transition-state theory on RPBE with r2SCAN+rVV10's prefactor gives Ru/Cu(111) (single adatom, 1.5% biaxial tensile strain) (remark: not checked against measurements; only a scale, as the barrier is under 3 kT) a per-path rate constant for hopping in the lowest-barrier direction at 25 °C of 9.7e+11 s⁻¹, a per-path rate constant for hopping in the lowest-barrier direction at 100 °C of 1.1e+12 s⁻¹, a per-path rate constant for hopping in the lowest-barrier direction at 250 °C of 1.3e+12 s⁻¹ and a per-path rate constant for hopping in the lowest-barrier direction at 400 °C of 1.4e+12 s⁻¹.